formula & space group & case & theory & remark & result \\
\hline
the reaction NBN* → BN* + N* on Ir(111) & - & - & rev-vdW-DF2 & - & length of the breaking B-N bond in the transition state 1.94 Å; magnitude of the imaginary frequency at the transition state in the rigid-slab approximation 453 cm⁻¹; q$_{ads}$(TS), net Bader charge -0.91 e; zero-point energy correction to the forward activation energy -0.04 eV \\
perovskite-structured SrZrO$_{3}$ & - & monodomain Pnma phase, (001) film biaxially strained by +3%, pseudocubic setting with a ≤ b, fixed-strain response at 0 K & r2SCAN+rVV10 with PBEsol's Born charges and ε∞ & not checked against measurements & large-signal out-of-plane permittivity over ±1 MV/cm 30.9; field-induced polarization perpendicular to the film at 1 MV/cm 2.65 μC/cm2; electrostatic energy density stored at 1 MV/cm along the film normal 1.33 J/cm³ \\
shorted ferroelectric capacitor of (001)-oriented HfO$_{2}$ (space group Pca2_1) with SrO-terminated SrVO$_{3}$(001) electrodes & - & 8 cation planes thick, cubic perovskite SrVO3 strained to fit the film, abrupt single-domain model, polarization counted from cubic fluorite, planes counted from the interface that the polarization points away from & r2SCAN+rVV10 & not checked against measurements; the electrode is strained by up to 7.2% & average Bader charge of the cations in cation plane 7 2.66 e; average Bader charge of the cations in cation plane 8 2.59 e \\
native copper oxide modeled as Cu$_{2}$O(100) with 5.6 bridging OH nm⁻² & - & reaction Hf(NMe2)4 → Hf(NMe2)3* + NMe2* (Hf(NMe2)4 = tetrakis(dimethylamido)hafnium) at a full inhibitor layer of aniline (bound by aniline + OH* → C6H6N* + H2O; 4.2 per nm²), less one molecule per cell,, simulation cell cross-section 1.43 nm² & optB88-vdW//r2SCAN+rVV10 & not checked against measurements; a product has no bond to the surface, and might desorb; a surface atom is drawn up, over an unknown barrier & energy change of reaction from isolated reactants to adsorbed products -0.62 eV \\
(101) face of alpha-cristobalite SiO$_{2}$ carrying 4.9 hydroxyls per square nanometre as single silanols & - & surface O atom (bonded to H and Si, and to Al of the adsorbate; donating an H bond to Cl; 0.2 Å above the adsorbate-free surface's top heavy atom; one of 2 alike) beside reacted Al2Cl6 (split into 2 × AlCl3 (on O)), adsorbate coverage of 0.61 per nm² & r2SCAN ΔSCF on r2SCAN+rVV10 geometries & its lab check passed, but had no case like this; other products may be lower & BE(O 1s) relative to E$_{vac}$ of the surface prior to adsorption (single-line experimental calibration) 539.58 eV; oxygen 1s core-electron binding energy shift (ΔCEBE) from the same level in the substrate 1.60 eV; initial-state component of the O 1s binding energy shift with respect to the substrate line 1.57 eV; ΔBE_final(O 1s) vs. substrate peak 0.03 eV \\
unimolecular decomposition RuH(CO)⁻ → H⁻ + Ru(CO) in vacuum & - & - & ωB97M-V//ωB97X-D3(BJ) & not checked against measurements; a ground state's spin is unsure & dissociation energy at 0 K 3.04 eV \\
gas-phase ligand exchange Ru(C2H5)Cp(CO)2 + SiH3N(CH3)2 → Ru(N(CH3)2)Cp(CO)2 + SiH3CH2CH3 & - & - & ωB97X-D3(BJ) & - & d(Ru–N) of the new bond in the first product 2.07 Å; Mayer bond order (MBO) of the newly formed Ru–N bond in the first product 0.82; q$_{Hirshfeld}$(Ru) in product 1 0.38 e; new Si–C bond length in the second product 1.87 Å; BO_Mayer(Si–C) of the new bond in product 2 1.06; Hirshfeld partial charge q(Si) in the second product 0.30 e \\
isolated system of one neutral nitrogen atom and one neutral strontium atom & - & energies in the center-of-mass system, collision at zero impact parameter, lowest state found & scalar-relativistic LDA & not checked against measurements & internuclear separation at closest approach for E = 1000 eV 0.4103 Å; internuclear separation at closest approach for E = 3000 eV 0.2629 Å \\
Al(CH$_{3}$CH(CH$_{2}$)CH$_{3}$)(CH$_{3}$O)* → Al(CH$_{3}$CH(CH$_{2}$)CH$_{3}$)* + CH$_{3}$O* on the Al-terminated Al$_{3}$Ta(110) surface & - & - & rev-vdW-DF2 & this method puts whole depositions too far uphill & reaction energy for separately adsorbed reactants and products 0.61 eV \\
AlCl3 adsorbed on amorphous HfO2 with 6.7 F per nm² & - & coverage 0.84 per nm², intact & r2SCAN+rVV10 & one small patch, and a learned potential made the glass; the surface is metastable, as it has a lower form & shortest Cl-Hf bond length between adsorbate and surface 2.77 Å; shortest Al-F bond length between adsorbate and surface 1.74 Å; largest change in d(Al–Cl) from the free to the adsorbed molecule 0.103 Å \\
Si0.5Ge0.5(100)-(2×1), with one F on each dimer atom & - & etch step (*Ge)2(*SiF)GeF → the surface without it + GeF2(g) (GeF2 leaving, with its neighbour's F), 1.22 nm² cell & r2SCAN+rVV10 & one random arrangement of the alloy & zero-point-energy contribution to the activation barrier -0.08 eV \\
Ru(0001) (clean surface) & - & Si atom (in C5H16NSi2; bonded to N and 2 C, and to Ru of the surface) of reacted SiMe3(NHSiMe3) (split into C5H16NSi2 (on Ru) and CH3 (on Ru)), adsorbate coverage of 0.99 per nm² & r2SCAN ΔSCF on r2SCAN+rVV10 geometries & its lab check passed, but had no case like this; other products may be lower & BE(Si 2p3/2) relative to the Fermi edge with single-line experimental calibration 100.12 eV \\
V_O+2H complex in a-InGaZnO (In:Ga:Zn = 3:2:1) & - & site-averaged & HSE06 (relaxed in HSE06) & a learned potential made the glass; not checked against measurements; in r2SCAN it would probably ionise first at some sites & minimum one-step diffusion barrier for H hopping between metal neighbors in the 0 charge state 0.74 eV; lowest single-step barrier from two metal-bound H atoms to one metal-bound H and a hydroxyl in charge state 0 1.33 eV \\
protonolysis reaction SiH$_{2}$Cl$_{2}$(g) + N$_{2}$H$_{4}$(g) → SiHCl$_{2}$NHNH$_{2}$(g) + H$_{2}$(g) & - & - & transition-state theory with Eckart tunneling on r2SCAN-D4//ωB97X-D3(BJ) & the same calculation in ωB97M-V missed its lab check on rates & log10 rate constant (cm3 molecule-1 s-1, 100 °C, high-P limit) -28.9; log10 rate constant (cm3 molecule-1 s-1, 200 °C, high-P limit) -25.9; log10 rate constant (cm3 molecule-1 s-1, 300 °C, high-P limit) -23.9; log10 rate constant (cm3 molecule-1 s-1, 400 °C, high-P limit) -22.4 \\
CCN* → CN* + C* on Al/Ir-terminated IrAl(110) & - & - & harmonic transition-state theory on RPBE//rev-vdW-DF2 & the surface itself rearranges & decadic logarithm of the forward rate coefficient in s⁻¹ at 200 °C -2.5; decadic logarithm of the forward rate coefficient in s⁻¹ at 300 °C 0.2; decadic logarithm of the forward rate coefficient in s⁻¹ at 400 °C 2.0; log10 of the backward rate constant in site⁻¹ s⁻¹ at 300 °C and unit coverages 3.4 \\
zinc-blende GaAs & F-43m & Re on Ga's site & r2SCAN with HSE06 band edges & such peaks were too low in GaN & PL peak position for radiative electron capture by the +1 charge state 0.97 eV \\